[r2SCAN on r2SCAN+rVV10 geometries] Ru(0001) slab with H adatoms in threefold fcc sites at full monolayer coverage, surface Ru atom (bonded to 3 H and 9 Ru, and to N of the adsorbate; 0.1 Å above the adsorbate-free surface's top heavy atom) beside intact adsorbed 1,2,4-triazole, θ = 0.99 nm⁻²: ground-state Bader charge of Ru = 0.30 e, Ru Bader charge (core-hole state, incl. hole charge) = -0.01 e
[r2SCAN on r2SCAN+rVV10 geometries] clean RuAl(110) slab, surface Ru atom (bonded to 6 Al and 4 Ru, and to 2 C of the adsorbate; 0.2 Å above the adsorbate-free surface's top heavy atom; one of 2 alike) beside reacted Cr(CO)6 (split into C5CrO5 (on Al and Ru) and CO (on Al and Ru)), θ = 1.00 nm⁻² (remark: other products may be lower): ground-state Bader charge of Ru = -1.11 e, Ru Bader charge (core-hole state, incl. hole charge) = -1.08 e, range (max − min) of Ru 3d5/2 shifts over like atoms in the initial-state approximation = 0.27 eV
[r2SCAN] H-free amorphous silicon oxycarbide (9% C) with one extra Ru atom, defect charge +1, energetically preferred site of each cell, arithmetic mean over cells (remark: the glass is a bond-switching model): QTAIM charge of Ru = 0.31 e, spin moment of the whole cell (N↑ − N↓) = 1.7 μB
[r2SCAN] Ru_i in amorphous La2O3, defect charge +4, energetically preferred site of each cell, arithmetic mean over cells (remark: a learned potential made the glass): QTAIM charge of Ru = 1.65 e, spin moment of the whole cell (N↑ − N↓) = 2 μB